Calculated properties

When non-polar orthorhombic (Pbcn) HfO2 (clamped to the polar phase's (001) plane at -2% biaxial strain, in its own lowest orientation) is calculated with r²SCAN (remark: not checked against measurements), the energy relative to the polar orthorhombic Pca2_1 film is -15.3 meV per formula unit.
We ran PBEsol on rescaled r2SCAN geometries on cleavage fracture on a (111) plane decorated with Ca_Cu substitutional defects in Cu (Fm-3m, No. 225) (4.52 Ca per nm² or 1 per 4 primitive cells of the plane, neutral cell, cut between atomic planes 2.06 Å apart) (remark: the same calculation in r2SCAN missed its lab check) and found that its segregation energy per Ca atom from the bulk to the relaxed fracture surface (negative for an embrittler) is -2.61 eV and its relative change in relaxed work of separation with respect to the pure crystal is -57.8 %.
We ran transition-state theory with Eckart tunneling on CCSD(T)//ωB97X-D3(BJ) on the gas-phase oxidative addition PtCl2(CO)2 + SiH2Cl2 → Pt(SiH2Cl)Cl3(CO)2 (remark: the same calculation in ωB97M-V missed its lab check on rates; part of the path wasn't followed, so the barrier may be higher; may be far slower at low pressure; its basis overbinds saddles with such heavy atoms, so the barrier is probably too low) and found that its common logarithm of the high-pressure limiting rate coefficient in cm³ molecule⁻¹ s⁻¹ at 100 °C is -42.1, its common logarithm of the high-pressure limiting rate coefficient in cm³ molecule⁻¹ s⁻¹ at 200 °C is -36.4, its common logarithm of the high-pressure limiting rate coefficient in cm³ molecule⁻¹ s⁻¹ at 300 °C is -32.6 and its common logarithm of the high-pressure limiting rate coefficient in cm³ molecule⁻¹ s⁻¹ at 400 °C is -30.0.
When AlH₃F(ads) → AlH₂F(ads) + H(ads) on Al-terminated Al₃Ti(110) is calculated with harmonic transition-state theory on r2SCAN+rVV10//rev-vdW-DF2 (remark: the same calculation in rev-vdW-DF2 missed its lab check on barriers), the lg(k_fwd/s⁻¹) at 200 °C is 12.9, the lg(k_fwd/s⁻¹) at 300 °C is 12.9, the lg(k_fwd/s⁻¹) at 400 °C is 12.9 and the log10(k_rev/s⁻¹) at 300 °C, per site at unit coverages is 12.0.
We ran ωB97M-V//ωB97X-D3(BJ) on dissociative electron ionisation of an isolated CH₂FCH₂F molecule giving neutral CH₂FCHF, H⁺ and 2 outgoing electrons (parent molecule: 1,2-difluoroethane) and found that its reaction threshold energy from thermochemistry at 0 K is 17.63 eV.
When O_i in the Ru(0001)-electrode/amorphous SiO₂/Ru(0001)-electrode stack with 1.1 nm⁻² of excess O (1.1 Å from the electrode's outer plane at interface 2, 10.5×10¹³ per cm²) is calculated with PBEsol (remark: one site in one model), the Bader electrons gained by the electrode from the defect is -0.81 and the charge state of the O atom by Bader charge partitioning is -0.85 e.
When the Σ5 (310)[001] symmetric tilt grain boundary in fluorite NiSi2 is calculated with PBEsol (remark: not checked against measurements; the cut leaves faces that lie above the crystal's plain ones), the work of separation of the interface is 2.63 J m-2.
When the reaction SiH3OC(CH3)(CHC(CH3)(O))* → acac* + SiH3* on Si-terminated CoSi2(111) (acac: acetylacetonate) is calculated with RPBE//rev-vdW-DF2, the transition-state energy relative to the gas-phase reactant is 0.84 eV.
When magnesium-doped tetragonal Hf₀.₅Zr₀.₅O₂ (space group P42/nmc) with Mg on 3.12% of its cation sites and compensating vacancies on 1.56% of its O sites (clamped to the polar phase's (001) plane at +1% biaxial strain, in its own lowest orientation, one quasi-random Zr16Hf15MgO63 cell) is calculated with r2SCAN+rVV10 (remark: not checked against measurements; the tetragonal cell is distorted, and is tetragonal only on average), the calculated band gap (counting any defect levels) is 4.45 eV.
We ran r2SCAN with semicore states on an In atom (bonded to 6 O at 2.18 to 2.31 Å) in amorphous mixed oxide of indium, gallium and zinc in the atomic proportions 5:1:3 (defect-free, quenched sample 3) (remark: such values missed their lab check, which had only other elements; a learned potential made the glass) and found that its QCC C_Q for In-115 is -95 MHz.
When hcp Re ((10-11) top surface, current along [-12-10], single crystal with fully diffuse surfaces) is calculated with PBEsol + a Boltzmann size-effect model (remark: not checked against measurements; the lattice has imaginary phonons at 295 K in one or more functionals), the resistivity of a 5 nm wide square wire at 295 K is 29.4 μΩ cm, the resistivity of a 10 nm wide square wire at 295 K is 21.5 μΩ cm and the resistivity of a 20 nm wide square wire at 295 K is 17.6 μΩ cm.
We ran harmonic transition-state theory on RPBE//rev-vdW-DF2 on HCO* → CO* + H* on Al/Sc-terminated Al₃Sc(111) and found that its lg(k_fwd/s⁻¹) at 200 °C is 8.8, its lg(k_fwd/s⁻¹) at 300 °C is 9.8, its lg(k_fwd/s⁻¹) at 400 °C is 10.5 and its log10(k_rev/s⁻¹) at 300 °C, per site at unit coverages is 6.7.
We ran rev-vdW-DF2 on an ordered monolayer of the thiol C8H18S (R-SH → RS* + ½ H2, R = octyl) on bare Ru(0001) surface (5.29 molecules per nm², 1 per cell) and found that its gauche defect count of the molecular tails is 0 per cell, its average number of bonds to the surface is 3 per molecule and its average S–Ru bond length (molecule–surface) is 2.34 angstrom.
When one Ar atom in ZrO₂ with an amorphous structure (at one cell's lowest site, centred 1.65 Å from the nearest atom of the undisturbed glass, closest contact Ar to O 2.69 Å) is calculated with r2SCAN+rVV10 (remark: not checked against measurements; a learned potential made the glass; bonds of the glass change), the energy of solution from the gas phase (negative if energetically favourable) is 1.84 eV and the ΔZPE of dissolution is 0.03 eV.
When Si at the Ta position in LiNbO3-type LiTaO₃ is calculated with r2SCAN with HSE06 band edges (remark: the host's gap is unsure; the carriers probably lie mostly on the host's atoms; this method missed its lab check), the (3+/-) level relative to the valence band maximum is 1.45 eV and the (3+/-) level's depth below the conduction band minimum is 3.99 eV.
We ran r2SCAN ΔSCF on r2SCAN+rVV10 geometries on a surface Al atom (bonded to 3 N and F; 1.8 Å below the adsorbate-free surface's top heavy atom) beside intact adsorbed HfCl4 on AlN(0001) slab with three F adatoms per four first-layer Al atoms (coverage 1.00 per nm²) (remark: its lab check passed, but had no case like this; the slab has an unscreened polarization field; the slab's own field lowers the top's lines by roughly 0.55 eV against the substrate's; its calibration, in a metal, may not carry over; a bond of the surface opens) and found that its Al 2p3/2 binding energy (referenced to the vacuum level of the adsorbate-free surface, calibrated to one measured line) is 80.88 eV.
When copper ad-atom on a single freestanding sheet of 2H-phase WSe₂ is calculated with dielectric-dependent range-separated hybrid r2SCAN, the ground-state charge for electron chemical potential at midgap is 1 e, the highest stable charge state is 1 e and the lowest stable charge state is -1 e.
When C on N's site next to C on Si's site in beta-Si3N4 (P63/m) (charge +2, spin 1/2, on the N site with 3 Si at a mean 1.73 Å, about Cs symmetry, nucleus: Si with 3 N at 1.73 to 1.77 Å and 1 C at 1.95 Å, 1.95 Å from the atom with the most spin) is calculated with DD-PBE0 on HSE06 geometries, the Voronoi atomic spin population ρ is -0.011 electrons.
We ran ωB97M-V//ωB97X-D3(BJ) on the gas-phase dissociation SiF(NMe2)⁺ → Si(NMe2) + F⁺ (remark: not checked against measurements) and found that its ΔE_diss(0 K) is 14.88 eV.
We ran LDA + Kubo-Greenwood on PBEsol geometries on vacancies created by randomly removing C atoms in TaC (Fm-3m, No. 225) (12.0 per 100 lattice sites, or 24% of the C sites, atoms at rest, averaged over directions) (remark: not checked against measurements) and found that its residual resistivity ρ_0 is 147 μΩ cm and its concentration-normalised residual resistivity of the defects is 12 μΩ cm per % of sites.
When Li at the Ga position in beta-Ga₂O₃ (on the Ga site with 4 O neighbours at a mean 1.84 Å, net spin 1 μB at charge -1 and 0 μB at charge -2, in a metastable form at charge -2) is calculated with DD-r2SCAN + one-dimensional multiphonon theory with HSE06 coupling (remark: the host also self-traps holes; from an extrapolated curve; other routes probably dominate; such values missed their lab check badly, and real capture can be far faster), the hole capture cross section by direct multiphonon emission at 300 K for the defect in charge state -2 is 1.3e-17 cm².
We ran r²SCAN on Ru at the N position in TiN (Fm-3m, No. 225) (remark: not checked against measurements) and found that its heat of solution of ruthenium (references: bulk Ru, N₂) is 8.33 eV.
When an O atom (bonded to 4 In; 3.55 Å from the defect) at an O vacancy (charge +2; the missing O was bonded to 3 In; nearest metals In at 2.3 Å, In at 2.5 Å, In at 2.6 Å, In at 2.6 Å and Ga at 3.5 Å) in amorphous indium gallium oxide with an atomic In:Ga ratio of 3:1 is calculated with HSE06 on r2SCAN geometries (remark: such values missed their lab check; a learned potential made the glass), the NQCC C_Q for ¹⁷O is 2.87 MHz.
When an O atom (bonded to 3 In and 1 Zn; 3.88 Å from the defect) at an O vacancy holding two H (charge +2; as one H on metal and a hydroxyl; the missing O was bonded to 4 In and 1 Zn; nearest metals Zn at 2.0 Å, In at 2.3 Å, In at 2.6 Å, In at 2.7 Å and In at 2.8 Å) in amorphous indium zinc oxide with an atomic In:Zn ratio of 5:1 is calculated with HSE06 on r2SCAN geometries (remark: such values missed their lab check; a learned potential made the glass), the NQCC C_Q for ¹⁷O is -1.66 MHz.
We ran dielectric-dependent range-separated hybrid r2SCAN on freestanding monolayer h-BN with Ge substituted at the B site (remark: such values missed their lab check) and found that its (+/0) level relative to the valence band maximum is 2.02 eV, its ε(+1/0) vs. vacuum is -5.83 eV, its (0/-) level relative to the valence band maximum is 4.62 eV and its ε(0/-1) vs. vacuum is -3.23 eV.
We ran RPBE//r2SCAN+rVV10 on the reaction H* + H* → H2(g) (recombinative desorption) at facing atoms of two dimer rows (Si-H and Si-H) on Si(001)-(2×1) with no spectator adsorbates around the reaction site (2.36 nm² cell) (remark: not checked against measurements; a bare dimer is flat rather than buckled in some state; a state with two lone dangling bonds may have a lower, spin-polarized form; its electronic state is in doubt) and found that its reaction energy to the adsorbed products, before desorption is 1.91 eV.
We ran r2SCAN+rVV10 on layered hexagonal AlN (layers constrained to be planar) co-doped with 4.17% Mg on the cation sublattice and 4.17% O on the anion sublattice (stress-free, one quasi-random Al46Mg2N46O2 cell) and found that its unit-cell volume per cation site is 19.50 Å³ and its unit-cell c/a ratio is 1.258.
We ran ωB97M-V//PBE0-D3(BJ) on the gas-phase reaction SiMe(OMe)3 + H2O → SiMe(OH)(OMe)2 + MeOH (remark: not checked against measurements; the barrier from the reactants' complex may be much higher) and found that its enthalpy of activation, ΔH‡, at T = 298 K for a single step, with separated reactants as the zero of enthalpy is 92.4 kJ/mol, its ΔG^‡ at 298 K, 1 bar for one step, referenced to isolated reactants is 145 kJ/mol, its ΔG^‡ at 500 K, 1 bar for one step, referenced to isolated reactants is 180 kJ/mol and its ΔG^‡ at 700 K, 1 bar for one step, referenced to isolated reactants is 214 kJ/mol.
When an O atom (bonded to 2 In and 2 Zn at 2.00 to 2.29 Å) in amorphous indium zinc oxide with an atomic In:Zn ratio of 1:1 (defect-free, quenched sample 4) is calculated with HSE06 on r2SCAN geometries (remark: such values missed their lab check; a learned potential made the glass), the NQCC C_Q for ¹⁷O is -2.69 MHz.
When the pre-reaction complex of the gas-phase ligand exchange MoBr₄ + AlH(CH₃)₂ → MoHBr₃ + Al(CH₃)₂Br (triplet) is calculated with ωB97X-D3(BJ), the Al-Br internuclear distance for the bond formed in going from reactants to products is 2.49 angstrom and the Al–Br Mayer BO (bond made in the reaction) is 0.44.
When F interstitial in amorphous In-Ga-Zn-O (In:Ga:Zn = 2:2:1) (mean over sites, Fermi level at the conduction band minimum, against ½F2) is calculated with DD-PBE0 (remark: a learned potential made the glass; not checked against measurements), the formation energy in charge state -1 is -3.65 eV.
We ran r2SCAN+rVV10 on wurtzite AlN with Sb on 25% of the cation sites (stress-free, one quasi-random Al36Sb12N48 cell) and found that its unit-cell volume per cation site is 23.65 Å³, its unit-cell c/a ratio is 1.591 and its mean wurtzite u value is 0.3804.